Computed values

With transition-state theory on rev-vdW-DF2//r2SCAN+rVV10, we obtain for the reaction Hf(NEtMe)4 → C12H31HfN4* + H* (by C-H scission; Hf(NEtMe)4 = tetrakis(ethylmethylamido)hafnium) at a full inhibitor layer of trimethoxy(propyl)silane (bound by Si(nPr)(OMe)3 → SiC5H13O2* + CH2O* + ½ H2; 2.0 per nm²) on W (110), bare (cell footprint 1.48 nm², gas pressure set to 10 Pa) (remark: not checked against measurements; an unconfirmed saddle; the inhibitors move aside, over an unknown barrier; with estimated vibrations) a Arrhenius activation energy of the reaction from the adsorbed state (250 °C) of 1.41 eV, a log10 of the rate constant of the reaction from the adsorbed state in s⁻¹ (250 °C) of -4.1 and a log10 of the reaction probability per collision (250 °C) of -17.4. Calculations on a free-standing (111) slab, 1.78 nm thick, of cubic iridium (space group Fm$\bar{3}$m, No. 225) (8 atomic planes, ordered array of 7.8 H adatoms per nm² on the upper surface) with r²SCAN (remark: this method missed its lab check on elements' work functions) yield a work function (mean of the top and bottom faces) of 5.52 eV. Calculations on the gas-phase reaction AlH2(OtBu) → AlH + tBuOH with ωB97M(2)//PBE0-D3(BJ) (remark: not checked against measurements) yield a reaction enthalpy at 298 K of 249.0 kJ/mol. Calculations on Si-C bond breaking by OH⁻ in the water-solvated Si(OH)$_{3}$-CH$_{3}$ cluster model of a low-permittivity organosilicate (3 additional explicit H₂O, etchant at 1 mol L⁻¹, associative reaction path) with DLPNO-CCSD(T)/CBS//B3LYP-D4 plus ωB97M-V/SMD solvation (remark: this method missed its lab check) yield a Gibbs energy of the reactant complex relative to the separated reactants (25 °C) of 0.6 kJ/mol, a Gibbs energy of the first transition state relative to the separated reactants (Si-O forms, 25 °C) of 54.2 kJ/mol, a Gibbs energy of the intermediate relative to the separated reactants (adduct, 25 °C) of 36.8 kJ/mol, a Gibbs energy of the second transition state relative to the separated reactants (Si-C breaks and H transfer, 25 °C) of 124.9 kJ/mol and a Gibbs energy of the product complex relative to the separated reactants (25 °C) of -102.3 kJ/mol. With r2SCAN-D4//ωB97X-D3(BJ), we obtain for the reactant complex of the gas-phase ligand exchange Al(CH3CH(CH3)O)(CH3)2 + Zn(C2H5)2 → Al(C2H5)(CH3)2 + Zn(CH3CH(CH3)O)(C2H5) (multiplicity = 1) (remark: not checked against measurements) an enthalpy at 298 K relative to the separated reactants of -53.9 kJ/mol. With LDA on r2SCAN+rVV10 geometries, we obtain for a free-standing (111) film of 5 cation layers cut from polar orthorhombic (Pca21) ZrO2 (polar axis c, at -3% biaxial strain, with 1 × (OH⁻ added on the positive face and H⁺ added on the negative face) per 43 Å² cell) (remark: not checked against measurements; sensitive to the arrangement of H) a vacuum level at the polarization's positive face minus that at its negative face of -0.07 eV. With transition-state theory on HSE06-D3(BJ)//r2SCAN+rVV10 with a CCSD(T) cluster correction, we obtain for the reaction GeCl2(g) + Cl* → GeCl3* (insertion in a surface bond) at a surface Si atom on Cl-saturated Si(001)-(2×1) surface (2.36 nm² surface cell) (remark: not checked against measurements) a log10 of the rate constant of crossing the barrier in s⁻¹ (from the adsorbed state, 800 °C) of 6.7 and a log10 of the rate constant of crossing the barrier in s⁻¹ (from the adsorbed state, 1000 °C) of 7.5. With HSE06, we obtain for Ge on Hf's site in HfZrO4 (space group Pc) (an ordered alloy, in its lowest form at each charge) (remark: not checked against measurements) a lowest principal value of the elastic dipole (positive if it expands the crystal) (charge -2, Fermi level at the valence band top) of 8.8 eV, a middle principal value of the elastic dipole (positive if it expands the crystal) (charge -2, Fermi level at the valence band top) of 13.0 eV and a highest principal value of the elastic dipole (positive if it expands the crystal) (charge -2, Fermi level at the valence band top) of 18.0 eV. With r²SCAN, we obtain for Ca-substituted polar orthorhombic Hf$_{0.5}$Zr$_{0.5}$O$_{2}$ with Ca on 3.12% of cation sites and 1.56% of the O sites vacant to compensate it (in-plane lattice fixed to the polar phase's (001) plane at +2% biaxial strain, most stable orientation of this phase, one Zr$_{16}$Hf$_{15}$CaO$_{63}$ special quasirandom structure) (remark: not checked against measurements) an energy relative to the polar Pca21 film of -15.0 meV per formula unit. With r2SCAN-D4//ωB97X-D3(BJ), we obtain for the formation of the HfH⁺/H⁻ ion pair in electron collisions with free HfH$_{2}$ molecules (remark: not checked against measurements) a thermochemical threshold energy at 0 K of 9.08 eV. With a collision-limit estimate on ωB97M-V//PBE0-D3(BJ), we obtain for the gas-phase reaction SeMeCl → SeCl + Me (remark: not checked against measurements) a log10 of an upper bound on the high-pressure rate constant in s⁻¹ (200 °C) of -11.1, a log10 of an upper bound on the high-pressure rate constant in s⁻¹ (300 °C) of -6.1 and a log10 of an upper bound on the high-pressure rate constant in s⁻¹ (400 °C) of -2.7. With r2SCAN on HSE06 geometries, we obtain for Al replacing Ti in rutile titania (space group P4$_{2}$/mnm, No. 136) (charge +1, spin 1, about Cs symmetry, nucleus: Ti with 6 O at 1.83 to 2.15 Å, 2.15 Å from the atom with the most spin) (remark: in a test radical the isotropic part was over 25% off the all-electron value) an isotropic ⁴⁷Ti hyperfine coupling a of 4.02 MHz and an axial ⁴⁷Ti hyperfine coupling b (A∥ = a + 2b) of -0.06 MHz. With PBEsol on rescaled r2SCAN geometries, we obtain for a free-standing (110) slab, 0.68 nm thick, of tetragonal tungsten silicide (space group I4/mmm, No. 139) (3 layers of atoms, upper face decorated with ordered hydrogen adatoms (5.6 nm⁻²), J ∥ [1$\bar{1}$0], T = 300 K) (remark: not checked against measurements) a ballistic conductance per width (Fermi level shifted by -0.2 eV) of 5.97 G₀/nm, a ballistic conductance per width (Fermi level shifted by -0.1 eV) of 5.25 G₀/nm, a ballistic conductance per width (Fermi level shifted by +0.1 eV) of 3.90 G₀/nm and a ballistic conductance per width (Fermi level shifted by +0.2 eV) of 4.16 G₀/nm. With ωB97X-D3(BJ), we obtain for gaseous Hdmae (name: 2-dimethylaminoethanol) a Hirshfeld charge on each CH3 group of 0.07 e, a Hirshfeld charge on the N atom of -0.15 e, a least positive Hirshfeld charge on one CH2 group of 0.06 e, a most positive Hirshfeld charge on one CH2 group of 0.08 e and a Hirshfeld charge on the OH group of -0.12 e. With HSE06, we obtain for polar orthorhombic (Pca21) HfO2 with Gd on 6.25% of the cation sites, Ti on 3.12% of the cation sites and compensating vacancies on 1.56% of the O sites (stress-free, one quasi-random Hf29Gd2TiO63 cell) (remark: not checked against measurements; 4f levels left out) a calculated band gap (counting any defect levels) of 4.43 eV. Calculations on the reaction CHC* → C2* + H* on Si-terminated NiSi2(111) with harmonic transition-state theory on optB88-vdW//rev-vdW-DF2 (remark: the same calculation in rev-vdW-DF2 missed its lab check on barriers) yield a log10 of the forward rate constant in s⁻¹ (200 °C) of 0.4, a log10 of the forward rate constant in s⁻¹ (300 °C) of 2.7, a log10 of the forward rate constant in s⁻¹ (400 °C) of 4.2 and a log10 of the backward rate constant in s⁻¹ (300 °C, per site at unit coverages) of 5.7. With r2SCAN ΔSCF on r2SCAN+rVV10 geometries, we obtain for an As atom (bonded to 3 H, and to Ru of the surface) of intact adsorbed AsH3 on pristine RuAl(110) (θ = 1.00 nm⁻²) (remark: not checked against measurements; at best metastable, as a reacted form is lower) a core-level As 3d5/2 binding-energy shift (relative to As bonded to 3 H in gaseous AsH3, after adding the adsorbate-free surface's work function) of -1.78 eV, an initial-state part of the As 3d5/2 shift (relative to As bonded to 3 H in gaseous AsH3, after adding the adsorbate-free surface's work function) of 1.40 eV and a final-state (screening) part of the As 3d5/2 shift (relative to As bonded to 3 H in gaseous AsH3, after adding the adsorbate-free surface's work function) of -3.18 eV. With r2SCAN-D4//ωB97X-D3(BJ), we obtain for the gas-phase ion-pair formation e⁻ + SiH2(SMe) → SiH2⁺ + SMe⁻ + e⁻ (remark: not checked against measurements) a thermochemical threshold energy at 0 K of 10.18 eV. Calculations on an O atom (bonded to 3 In; 2.94 Å from the defect) at interstitial H (charge -1; as H on metal; nearest metals Zn at 1.6 Å, Ga at 1.8 Å, In at 3.0 Å, Zn at 3.5 Å and In at 3.5 Å) in In-Ga-Zn oxide (amorphous, 2:1:2 metal atomic ratio) with HSE06 on r2SCAN geometries (remark: such values missed their lab check; a learned potential made the glass; usually not the lowest form at this charge; includes a lasting rearrangement of the glass) yield a quadrupole coupling C_Q of ¹⁷O of 5.88 MHz. Calculations on gaseous BCl3⁻ (doublet, anion of: boron trichloride) with ωB97X-D3(BJ) yield a Hirshfeld charge on the B atom of -0.14 e, a Hirshfeld charge on each Cl atom of -0.29 e, a Hirshfeld spin population on the B atom of 0.67 and a Hirshfeld spin population on each Cl atom of 0.11. With r2SCAN on r2SCAN+rVV10 geometries, we obtain for a Cl atom (in Cl2HSi; bonded to Si; accepting an H bond from O; one of 2 alike) of the adsorbed product of the step O-H* + SiHCl3 → O-SiHCl2* + HCl on hydroxylated (0001) surface of α-Al$_{2}$O$_{3}$ with a bridging OH density of 15.3 nm⁻² (θ = 0.73 nm⁻²) (remark: the product may have lower forms) a Bader charge of Cl (ground state) of -0.77 e, a Bader charge of Cl (with the core hole, counting its charge) of 0.01 e and an adsorbate's gain of Bader electrons with the core hole (which overstates the charge transfer) of 0.14. Calculations on a coherently strained Rh film on bare cubic TaN(100) with rev-vdW-DF2 (remark: the same calculation in r2SCAN+rVV10 missed its lab check on wetting; includes a change of the substrate itself; a form with a torn or sheared substrate is lower; a soft, vacancy-free slab, unlike the real crystal; the slab's layers can slide, which moves energies by 0.2 eV) yield an energy per atom to add monolayer 3 from the unstrained bulk metal of -0.02 eV. Calculations on gaseous InH2(AsH3)⁺ (singlet, cation of: (arsine)dihydridoindium) with ωB97X-D3(BJ) yield a In-H distance (center to ligand) of 1.676 Å, a In-As distance of 2.732 Å, a smallest As-In-H angle of 103 degrees, a largest As-In-H angle of 105 degrees and a H-In-H angle of 151 degrees. Calculations on tricarbonyl(1,3-cyclohexadiene)ruthenium adsorbed on a full inhibitor layer of acetic acid (bound by AcOH + NH2* → C2H3O2* + NH3; 4.3 per nm²), less one molecule per cell, on a-Si$_{3}$N$_{4}$ with an areal density of 4.3 per nm² for NH$_{2}$ and 4.3 per nm² for NH (1.16 nm² surface unit cell) with transition-state theory on r2SCAN+rVV10 (remark: not checked against measurements; one patch of a glass that a learned potential made; the slab has a lower form; with estimated vibrations) yield a Arrhenius activation energy of molecular desorption (250 °C) of 0.69 eV, a log10 of the prefactor of molecular desorption in s⁻¹ (250 °C) of 18.1, a log10 of the rate constant of molecular desorption in s⁻¹ (150 °C) of 9.8, a log10 of the rate constant of molecular desorption in s⁻¹ (250 °C) of 11.4 and a log10 of the rate constant of molecular desorption in s⁻¹ (350 °C) of 12.4. With RPBE, we obtain for a threefold-coordinated Si atom with one dangling bond and three N neighbours, near the interface between Si$_{3}$N$_{4}$ and the polar faces of GaN (1.0 Å into the amorphous Si3N4 from interface 2, the N face, (000-1), of GaN against Si3N4, total charge 0, reaction: Si-H + NH3 → Si-NH2 + H2) (remark: one path at one site in one model; not checked against measurements) a forward barrier of 1.86 eV, a reverse barrier of 1.15 eV and a reaction energy (final less initial state) of 0.71 eV. Calculations on bis(ethylcyclopentadienyl)ruthenium adsorbed on a full inhibitor layer of HCOOH (bound by HCOOH → CHO2* + ½ H2; 6.7 per nm²) on Cu (111), bare (cell footprint 1.48 nm², gas pressure set to 10 Pa) with transition-state theory on r2SCAN+rVV10 (remark: not checked against measurements; with estimated vibrations) yield a log10 of the equilibrium fractional coverage by the intact molecule, ignoring reactions (250 °C) of -5.7. With HSE06, we obtain for Ti interstitial migration in α-gallium(III) nitride (path: the lowest for long-range travel within one plane, charge +3) (remark: the supercell may bias an open shell's anisotropy; not checked against measurements) a slope of the migration barrier with tensile biaxial strain in the (001) plane of -44 meV/%, a slope of the migration barrier with tensile strain under uniaxial stress along [100] (minimum over orientations) of -116 meV/% and a slope of the migration barrier with tensile strain under uniaxial stress along [100] (maximum over orientations) of 66 meV/%. With ωB97M-V//r2SCAN+rVV10, we obtain for the reaction Al(CO)* + 3 F* → Al vacancy + AlF3(CO)(g) at a top Al atom (originally bonded to 5 F) on α-AlF$_{3}$(01$\bar{1}$2), five-coordinated site (surface unit cell of 1.92 nm²) (remark: not checked against measurements) a desorption energy of the etch product of 5.74 eV. With PBEsol (partly with r2SCAN force constants) + T-matrix and Boltzmann transport, we obtain for substitutional Er in cubic diamond (carbon) (charge state -1, free-carrier scattering neglected, defect concentration 1 × 10²⁰ cm⁻³, T = 300 K, RTA) (remark: the same calculation in r2SCAN missed its lab check on dopants that give free carriers; from a small supercell, whose images affect the defect strongly) a phonon frequency (below which 50% of the heat is carried) of 12 THz and a phonon mean free path (below which 50% of the heat is carried) of 100 nm. With r²SCAN, we obtain for an O atom (bonded to 1 In and 3 Ga; 2.71 Å from the defect) at an O vacancy (charge +2; the missing O was bonded to 3 Ga; nearest metals Ga at 2.0 Å, Ga at 2.1 Å, Ga at 2.5 Å, In at 3.0 Å and Ga at 3.3 Å) in amorphous ternary oxide containing indium and gallium in a mole ratio of 1 to 5 (remark: such values missed their lab check; a learned potential made the glass) a quadrupole coupling C_Q of ¹⁷O of -1.57 MHz and a field-gradient asymmetry η of 0.43. With r2SCAN+rVV10//rev-vdW-DF2, we obtain for the reaction Co(CH2CHCH2)(CO)3* + O* → Co(CH2CHCH)(CO)3* + OH* on Co(0001) (remark: this method puts whole depositions too far uphill; its magnetic state may differ from rev-vdW-DF2's) a reaction energy (each species adsorbed separately) of -0.40 eV. With LDA, we obtain for TiO$_{2}$ (rutile) ((101) film strained 50% of the way to the lattice of RhO2, space group P21/c, the ideal rutile cell's axes, single domain at 0 K and fixed strain) (remark: the same calculation in r2SCAN+rVV10 missed its lab check; functionals disagree over twofold along one direction; undoped rutile TiO2 comes out much too soft) a mean static permittivity of 202, a static permittivity normal to the film of 265, a static permittivity along a of 188, a static permittivity along b of 152 and a static permittivity along c of 266.